| formula | symmetry | case | functional | mean outward shift of the defect site's first shell of neighbours [Å] | largest shift of a host atom [Å] |
|---|---|---|---|---|---|
| trigonal HgZnSSe | P3m1 | neutral $\mathrm{S_{Se}}$ (next to 4 Zn), 32-site supercell | PBEsol | -0.082 | 0.085 |
| rhombohedral diantimony triselenide | R$\bar{3}$m | neutral $\mathrm{Se_{Sb}}$, 35-site supercell | PBE+D3(BJ) | -0.083 | 0.085 |
| monoclinic GeSiS$_{2}$Se$_{2}$ | C2 | neutral $\mathrm{S_{Se}}$, 30-site supercell | LDA | -0.042 | 0.074 |
| cubic Hf$_{4}$C$_{3}$N | Pm$\bar{3}$m | neutral $\mathrm{V_{N}}$, 32-site supercell | PBE | 0.081 | 0.081 |
| hexagonal Zr$_{5}$Bi$_{3}$As | P6$_{3}$/mcm | neutral $\mathrm{V_{Zr}}$ (8-fold site), 36-site supercell | PBE | -0.088 | 0.133 |
| HfZrS3Se | P3m1 | neutral S vacancy (site 3 of 6), 36-atom cell | PBE+D3(BJ) | 0.285 | 0.300 |
| W3MoSSe7 | P3m1 | neutral Se vacancy (site 5 of 7), 36-atom cell | PBE+D3(BJ) | -0.023 | 0.046 |
| monoclinic SiGe$_{5}$N$_{8}$ | Pm | neutral $\mathrm{V_{N}}$ (site 6 of 8), 28-site supercell | PBEsol | 0.146 | 0.828 |
| orthorhombic WRuIr$_{2}$O$_{8}$ | Cmmm | neutral $\mathrm{V_{O}}$ (next to 2 Ir and 1 Ru), 24-site supercell | PBE | -0.070 | 0.112 |
| monoclinic GaAl$_{2}$As$_{3}$ | Cm | neutral $\mathrm{V_{As}}$ (site 1 of 6), 36-site supercell | r2SCAN | -0.219 | 0.375 |
| hexagonal Ga$_{2}$SeS | P6$_{3}$mc | neutral $\mathrm{Se_{Ga}}$ (next to 1 Ga and 3 Se), 32-atom supercell at -1.5% (0001) epitaxial strain | PBE+D3(BJ) | 0.241 | 1.164 |
| rhombohedral La$_{2}$CrAlO$_{6}$ | R$\bar{3}$ | neutral $\mathrm{V_{Cr}}$, 40-site supercell | PBE | 0.133 | 0.348 |
| monoclinic HfTi$_{4}$N$_{5}$ | C2/m | neutral $\mathrm{V_{N}}$ (next to 6 Ti), 30-site supercell | PBE | 0.107 | 0.115 |
| orthorhombic GeSc$_{2}$SeTe$_{3}$ | Imm2 | neutral $\mathrm{V_{Se}}$, 35-site supercell | PBEsol | 0.114 | 0.856 |
| rhombohedral PdZn | R$\bar{3}$m | neutral $\mathrm{V_{Zn}}$, 32-site supercell | LDA | -0.044 | 0.087 |
| Ti2CN | P-3m1 | neutral C vacancy (site 2 of 2), 48-atom cell | PBEsol | 0.070 | 0.071 |
| monoclinic Ti$_{6}$GaAl$_{5}$ | C2/m | neutral $\mathrm{V_{Al}}$ (site 1 of 3), 36-site supercell | PBEsol | 0.001 | 0.025 |
| monoclinic HfZrTi$_{2}$O$_{8}$ | Cm | neutral $\mathrm{V_{O}}$ (site 1 of 8), 36-site supercell | PBEsol | 0.141 | 0.173 |
| hexagonal Cd$_{2}$Mn$_{3}$O$_{8}$ | P6$_{3}$mc | neutral $\mathrm{V_{O}}$ (next to 1 Cd and 3 Mn), 26-site supercell | PBE | -0.082 | 0.326 |
| tetragonal zinc thioindate | I4$_{1}$/amd | neutral $\mathrm{V_{S}}$, 28-site supercell | PBEsol | -0.048 | 1.179 |
| tetragonal ScGe$_{2}$NbO$_{8}$ | I$\bar{4}$ | neutral $\mathrm{Nb_{Ge}}$ (site 1 of 2), 24-site supercell | PBEsol | 0.095 | 0.188 |
| monoclinic Hf$_{3}$Zr$_{2}$CN$_{4}$ | Cm | neutral $\mathrm{V_{Hf}}$ (site 2 of 3), 30-site supercell | PBEsol | 0.107 | 0.147 |
| AlGaP2 | P-4m2 | neutral P-on-Ga antisite, 32-atom cell | PBE | 0.039 | 0.039 |
| trigonal Ga$_{2}$TeSe | P3m1 | neutral $\mathrm{Ga_{Te}}$ (site 1 of 2), 32-site supercell | PBE+D3(BJ) | 0.030 | 0.085 |
| orthorhombic MoPt$_{2}$Si$_{3}$ | Pmc2$_{1}$ | neutral $\mathrm{V_{Pt}}$ (5-fold site), 24-site supercell | r2SCAN | -0.077 | 0.190 |
| rhombohedral lithium thioantimonate(III) | R$\bar{3}$ | neutral $\mathrm{V_{S}}$, 28-site supercell | PBEsol | 0.069 | 0.333 |
| tetragonal Pd$_{5}$TlAs | P4/mmm | neutral $\mathrm{V_{Tl}}$, 28-site supercell | r2SCAN | -0.044 | 0.090 |
| trigonal Cd$_{2}$HgS$_{2}$Se | P3m1 | neutral $\mathrm{Hg_{Se}}$, 24-atom supercell, +1.6% in-plane biaxial strain, (0001)-oriented in the ordered crystal's frame | PBE | 0.154 | 0.418 |
| Al3InN4 | Pm-3m | neutral Al vacancy, 32-atom cell | LDA | 0.181 | 0.197 |
| monoclinic In$_{2}$AlPAs$_{2}$ | Cm | neutral $\mathrm{V_{As}}$ (next to 1 Al and 3 In), 36-site supercell | PBE | -0.186 | 0.492 |
| orthorhombic plumbous oxide | - | neutral $\mathrm{V_{Pb}}$, 32-site supercell | rVV10 | 0.484 | 1.637 |
| spinel trisilicon tetranitride | - | neutral $\mathrm{V_{N}}$, 28-site supercell | r2SCAN | 0.006 | 0.058 |